| crystal | space group | theory | remark | top zone-centre optical mode [1/cm] |
|---|---|---|---|---|
| LiNPb | P4₂/mmc | r2SCAN meta-GGA | without LO-TO splitting | 750 |
| Li₂O₈Pd₃Se | R-3m | SevenNet-l3i5 (machine-learned potential) | without LO-TO splitting | 621 |